Q: What does HSE06 give for the (W(Hf) + Al(Hf)) complex in m-hafnia (charge -1, spin 1, about C1 symmetry, nucleus: Hf with 7 O at 2.03 to 2.27 Å, 3.3 Å from the atom with the most spin) (remark: hardly checked against measurements for such a metal; the isotropic part lacks core polarization)?
A: The ¹⁷⁷Hf principal hyperfine coupling constant (smallest in magnitude) is 4.44 MHz, the ¹⁷⁷Hf HFC principal value Aii (second largest in magnitude) is 4.70 MHz and the hafnium-177 hyperfine interaction tensor eigenvalue farthest from zero is 5.26 MHz.

Task: estimate the r²SCAN-D4/SMD//B3LYP-D4 result for aqueous-phase oxidation of the Ge-Ge bond of GeH₂(OH)-GeH₃ (Ge cluster model) by PAA + HF (stepwise oxidation mechanism, with 3 additional explicit waters, etchant as a preformed complex at 1 M) (remark: this method missed its lab check).
Answer: reactant-complex free energy at 25 °C, referenced to the free reactants 15.1 kJ/mol, ΔG(separated reactants → TS1) for Ge-O formation with 2 H transfers at 25 °C 38.0 kJ/mol, Gibbs free energy of the intermediate (adduct) relative to the separated reactants at 25 °C 22.2 kJ/mol, Gibbs free energy of TS2 (Ge–O bond formation, Ge–Ge and O–O bond cleavage, 2 H transfers) relative to the separated reactants at 25 °C 65.5 kJ/mol and Gibbs free energy of the product complex relative to the separated reactants at 25 °C -361.3 kJ/mol

Q: What does RPBE//rev-vdW-DF2 give for chd adsorbed on Ru(0001) precovered with 1.3 dmpd per nm² (1.59 nm² cell, chd: 1,3-cyclohexadiene, dmpd: 2,4-dimethylpentadienyl) (remark: the same calculation in rev-vdW-DF2 missed its lab check on clean surfaces)?
A: The ΔE_ads (negative for stable adsorption) is -0.28 eV.

Task: estimate the harmonic transition-state theory on rev-vdW-DF2 result for dissociation of adsorbed CO into C* and O* on Al/Co-terminated CoAl(110) precovered with 6.6 CO nm⁻² (periodic surface cell of 0.91 square nanometres) (remark: this method missed its lab check on clean surfaces' barriers; the layer rearranges into a higher form than its reference, and a lower one may exist).
Answer: log10 kf(200 °C) in s⁻¹ -6.0, log10 kf(300 °C) in s⁻¹ -2.9, log10 kf(400 °C) in s⁻¹ -0.7 and log10 of the reverse rate constant in s⁻¹ at 300 °C, per site at unit coverages -2.9